r²SCAN on HSE06 geometries predicts that Ga on Zr's site next to interstitial F in monoclinic ZrO2 [P21/c] (charge -1, spin 1/2, about C1 symmetry, nucleus: Zr with 8 O at 2.05 to 2.36 Å, 2.22 Å from the atom with the most spin) (remark: this charge is never the stable one; the isotropic part is numerically unsure by about 3 MHz; the isotropic part lacks core polarization; in a test radical the isotropic part was over 25% off the all-electron value) has an isotropic ⁹¹Zr HFCC of 12.3 MHz.